Calculated properties

Q: What does rev-vdW-DF2 give for decomposition of SiCl4* to SiCl3* + Cl* on Ni/Si-terminated NiSi(111) preloaded with 1.9 (EtCp)/nm² (A = 1.54 nm²)?
A: The TS Si···Cl distance (bond cleavage) is 2.11 Å, the modulus of the imaginary harmonic frequency of the transition structure on a rigid slab is 110 cm^-1, the net QTAIM charge on the adsorbate in the transition state is -0.34 e and the zero-point energy contribution to the forward activation barrier is -0.03 eV.

Task: estimate the rev-vdW-DF2 result for SiCl4* ⟶ SiCl3* + Cl* on a 7.9 nm⁻² Cl-precovered, Si-terminated TaSi2(10-12) surface (A = 1.53 nm²) (remark: the layer has a lower arrangement that the search missed; the barrier may be too high, as the path starts above the reactants' lowest state; the surface itself rearranges; counts from the reactant's rearranged layer; the top may be too high, as its layer is in a higher form than the reactant's; may include a further rebuilding of the surface; DFT didn't follow the whole path).
Answer: TS Si···Cl distance (bond cleavage) 2.24 Å, modulus of the imaginary harmonic frequency of the transition structure on a rigid slab 74 cm^-1, net QTAIM charge on the adsorbate in the transition state -0.25 e and zero-point energy contribution to the forward activation barrier -0.02 eV

Q: What does rev-vdW-DF2 give for SiHCl3* → SiHCl2* + Cl* on Si-terminated C54-TiSi2(111) (8.8 preadsorbed Si/nm²) (A = 1.36 nm²)?
A: The TS Si···Cl distance (bond cleavage) is 2.34 Å, the modulus of the imaginary harmonic frequency of the transition structure on a rigid slab is 159 cm^-1, the net QTAIM charge on the adsorbate in the transition state is -0.26 e and the zero-point energy contribution to the forward activation barrier is -0.04 eV.